{"compound": "HBr adsorbed on hydroxylated anatase TiO2(001), with 4.7 terminal OH per nm²", "system": "coverage 0.78 per nm², intact", "method": "r2SCAN+rVV10", "remark": "not checked against measurements; the real surface's reconstruction is left out; at best metastable, as a reacted form is lower in r2SCAN+rVV10", "E_ads (negative for stable adsorption) [eV]": -0.42}